crystal  space group  system  functional  remark  result
tetragonal diplatinum silicide  I4/mmm, No. 139  under (011)[11-1] shear, all other stress components relaxed  r2SCAN  -  shear force per unit deformed area at 1.4% shear strain 0.97 GPa; shear force per unit deformed area at 2.4% shear strain 1.74 GPa; shear force per unit deformed area at 3% shear strain 2.14 GPa; shear force per unit deformed area at 3.5% shear strain 2.53 GPa; shear force per unit deformed area at 4.4% shear strain 3.14 GPa; shear force per unit deformed area at 5.2% shear strain 3.54 GPa
cubic cadmium selenide  F-43m, No. 216  under (111)[11-2] shear, all other stress components relaxed  RPBE  -  shear force per unit deformed area at 21% shear strain 1.60 GPa; shear force per unit deformed area at 24.5% shear strain 1.75 GPa; shear force per unit deformed area at 28% shear strain 1.89 GPa; shear force per unit deformed area at 31.5% shear strain 2.01 GPa; shear force per unit deformed area at 35% shear strain 2.13 GPa; shear force per unit deformed area at 38.5% shear strain 2.25 GPa
cubic trimolybdenum silicide  Pm-3n, No. 223  Cr3Si structure, sheared on the (001) plane in the [110] direction, all other stresses zero  PBEsol  -  shear force per unit deformed area at 1.4% shear strain 1.63 GPa; shear force per unit deformed area at 3.5% shear strain 4.07 GPa; shear force per unit deformed area at 7% shear strain 8.12 GPa; shear force per unit deformed area at 10.5% shear strain 12.0 GPa; shear force per unit deformed area at 14% shear strain 15.5 GPa; shear force per unit deformed area at 17.5% shear strain 18.3 GPa
orthorhombic platinum silicide  Pnma, No. 62  MnP structure with b < a < c, sheared on the (010) plane in the [001] direction, remaining stresses relaxed to zero  r2SCAN  in r2SCAN the structure is unstable, or nearly so, even before it's strained  shear force per unit deformed area at 19.2% shear strain 9.97 GPa; shear force per unit deformed area at 21% shear strain 8.62 GPa
cubic niobium nitride  Fm-3m, No. 225  under (111)[1-10] shear, all other stress components relaxed  RPBE  in r2SCAN the structure is unstable, or nearly so, even before it's strained  shear force per unit deformed area at 11.4% shear strain 11.8 GPa; shear force per unit deformed area at 12.2% shear strain 10.4 GPa; shear force per unit deformed area at 14% shear strain 11.1 GPa
Co  P63/mmc  in shear on (11-22) along [-1-123], other stresses relaxed  RPBE  -  shear force per unit deformed area at 1.4% shear strain 1.56 GPa; shear force per unit deformed area at 3.5% shear strain 3.81 GPa; shear force per unit deformed area at 7% shear strain 7.05 GPa; shear force per unit deformed area at 10.5% shear strain 9.17 GPa; shear force per unit deformed area at 12.2% shear strain 9.62 GPa; shear force per unit deformed area at 14% shear strain 9.48 GPa
BAs  F-43m  under a constant hydrostatic tension of 2 GPa, in shear on (111) along [11-2], other stresses relaxed, stress and strain counted from the hydrostatic state  RPBE  -  shear force per unit deformed area at 42% shear strain 18.0 GPa; shear force per unit deformed area at 45.5% shear strain 17.9 GPa
Cu6Sn5  C2/c  η′-phase structure, axes b < c < a, β = 98°, in shear on (100) along [010], other stresses relaxed  RPBE  -  shear force per unit deformed area at 1.4% shear strain 0.45 GPa; shear force per unit deformed area at 3.5% shear strain 1.09 GPa; shear force per unit deformed area at 7% shear strain 2.11 GPa; shear force per unit deformed area at 10.5% shear strain 3.19 GPa; shear force per unit deformed area at 14% shear strain 4.09 GPa; shear force per unit deformed area at 17.5% shear strain 4.45 GPa
cubic purple plague  Fm-3m, No. 225  C1 fluorite lattice, fully relaxed shear along [110] on the (001) plane  r2SCAN  past the first instability in r2SCAN  shear force per unit deformed area at 28% shear strain 11.8 GPa
tetragonal niobium trialuminide  I4/mmm, No. 139  D0₂₂, (110)[1-11] shear, other stress components relaxed  RPBE  -  shear force per unit deformed area at 1.4% shear strain 1.27 GPa; shear force per unit deformed area at 3.5% shear strain 3.16 GPa; shear force per unit deformed area at 7% shear strain 6.19 GPa; shear force per unit deformed area at 10.5% shear strain 8.97 GPa; shear force per unit deformed area at 14% shear strain 11.3 GPa; shear force per unit deformed area at 17.5% shear strain 12.9 GPa
hexagonal tungsten carbide  P-6m2, No. 187  WC prototype, relaxed (0001)[1-100] shear at fixed hydrostatic pressure P = 8 GPa, stress and strain referenced to the unsheared crystal at P  RPBE  -  shear force per unit deformed area at 1.4% shear strain 4.35 GPa; shear force per unit deformed area at 3.5% shear strain 10.8 GPa; shear force per unit deformed area at 7% shear strain 21.0 GPa; shear force per unit deformed area at 10.5% shear strain 29.7 GPa; shear force per unit deformed area at 12.2% shear strain 32.9 GPa; shear force per unit deformed area at 14% shear strain 35.2 GPa
tetragonal titanium trialuminide  I4/mmm, No. 139  D0₂₂, (001)[010] shear, other stress components relaxed  PBEsol  -  shear force per unit deformed area at 1.4% shear strain 1.38 GPa; shear force per unit deformed area at 3.5% shear strain 3.43 GPa; shear force per unit deformed area at 7% shear strain 6.73 GPa; shear force per unit deformed area at 10.5% shear strain 9.73 GPa; shear force per unit deformed area at 14% shear strain 12.2 GPa; shear force per unit deformed area at 17.5% shear strain 14.2 GPa
NiAl  Pm-3m  in shear on (112) along [11-1], other stresses relaxed  RPBE  -  shear force per unit deformed area at 1.4% shear strain 0.64 GPa; shear force per unit deformed area at 3.5% shear strain 1.71 GPa; shear force per unit deformed area at 7% shear strain 3.73 GPa; shear force per unit deformed area at 10.5% shear strain 5.99 GPa
Be  P63/mmc  in shear on (10-10) along [-12-10], other stresses relaxed  RPBE  -  shear force per unit deformed area at 1.4% shear strain 1.89 GPa; shear force per unit deformed area at 3.5% shear strain 4.64 GPa; shear force per unit deformed area at 7% shear strain 8.73 GPa; shear force per unit deformed area at 10.5% shear strain 11.8 GPa; shear force per unit deformed area at 12.2% shear strain 12.9 GPa; shear force per unit deformed area at 14% shear strain 13.6 GPa
orthorhombic iridium monosilicide  Pnma, No. 62  MnP structure with b < a < c, sheared on the (101) plane in the [010] direction, remaining stresses relaxed to zero  RPBE  past the first instability in r2SCAN  shear force per unit deformed area at 24.5% shear strain 4.85 GPa
tetragonal ruthenium dioxide  P4_2/mnm, No. 136  rutile-type lattice, shear plane (001), shear direction [010], with relaxation of all other stresses  PBEsol  -  shear force per unit deformed area at 1.4% shear strain 1.62 GPa; shear force per unit deformed area at 3.5% shear strain 4.04 GPa; shear force per unit deformed area at 7% shear strain 8.08 GPa; shear force per unit deformed area at 10.5% shear strain 12.1 GPa; shear force per unit deformed area at 14% shear strain 16.0 GPa; shear force per unit deformed area at 17.5% shear strain 19.7 GPa